Simulation summary

At the r2SCAN level, LuYO$_{2}$(O$_{2}$) (space group Cm, No. 8) shows a self-trapped hole (STH) level above E$_{v}$ of 1.89 eV and a hole self-trapping energy of 0.687 eV. At the r2SCAN level, CaGeO$_{3}$ (calcium metagermanate) (space group P2$_{1}$/c, No. 14) shows a self-trapped hole (STH) level above E$_{v}$ of 3.00 eV and a hole self-trapping energy of 1.167 eV. At the r2SCAN+rVV10 level, Sc2In4O9 (space group P-3c1) shows a self-trapped hole (STH) level above E$_{v}$ of 1.13 eV and a hole self-trapping energy of 0.28 eV. At the r2SCAN level, ZnCN$_{2}$ (zinc cyanamide) (space group I-42d, No. 122) shows a self-trapped hole (STH) level above E$_{v}$ of 0.81 eV and a hole self-trapping energy of 0.17 eV. At the r2SCAN level, α-cristobalite silica (space group P4$_{1}$2$_{1}$2, No. 92) shows a self-trapped hole (STH) level above E$_{v}$ of 1.87 eV and a hole self-trapping energy of 0.60 eV. According to r2SCAN+rVV10, NaSH (sodium hydrosulfide) (space group P2$_{1}$/m, No. 11) has a self-trapped hole (STH) level above E$_{v}$ of 1.97 eV and a hole self-trapping energy of 0.40 eV. According to r2SCAN+rVV10, Zn(N$_{3}$)$_{2}$ (zinc azide) (space group P2$_{1}$/c, No. 14) has a self-trapped hole (STH) level above E$_{v}$ of 2.19 eV and a hole self-trapping energy of 0.774 eV. According to r2SCAN, ScO$_{2}$ (scandium dioxide) (space group C2/m, No. 12) has a self-trapped hole (STH) level above E$_{v}$ of 1.65 eV, a hole self-trapping energy of 0.62 eV and a STH level depth on oxygen of 1.65 eV.